With r2SCAN+rVV10, we obtain for the reaction W-O + H2S → W-SH + H-O of one molecule with one W-O bond in glassy WO₃ (at one 1.7 Å bond picked for a low transition state, with the attacked W bonded to 4 O, and the leaving O to 1 W, in the product) (remark: a learned potential made the glass; other bonds change too; its cells are open ones, with large voids; the attacked bond doesn't fully break) an atoms-in-molecules (AIM) charge on the W undergoing attack of 2.95 e, a net Bader charge on the departing O of -1.10 e, a partial charge (Bader) on the molecule's S of -0.36 e and a Bader charge of the transferred hydrogen of 0.68 e.